Calculated properties

Within TASK, a Si dangling bond (backed by two Si and one O) with P in place of the Si near the interface of La-doped HfO2/SiO2 on Si(001) (0.4 Å above the lower Si(001)/SiO2 interface, in the Si, interface 4) (remark: one site in one model; shallow levels aren't counted) is found to have a q for all EF within the Si band gap of 0.00 e. Within DFT (r2SCAN), a regular Si-Si bond with added H and NH2 near the interface of SiO2 on Si(001) (model 2) (depth in Si = 1.9 Å, relative to interface 1) (remark: one site in one model; shallow levels aren't counted; a lower structure may be missing) is found to have a q for all EF within the Si band gap of 0.00 e. a Si dangling bond (backed by two N and one O) with added OH near the interface of Si4O5N2 on Si(001) (4.1 Å into the amorphous Si4O5N2 from interface 1) was studied in hybrid DFT (HSE06) (remark: one site in one model; shallow levels aren't counted; a lower structure may be missing), where its q for all EF within the Si band gap equals 0.00 e. Within hybrid DFT (HSE06), V_O + F near the HfO2/Si(001) interface (0.3 Å into the amorphous HfO2 from interface 1, the upper (001) face of Si against HfO2) (remark: one site in one model; shallow levels aren't counted) is found to have a q for all EF within the Si band gap of 1 e.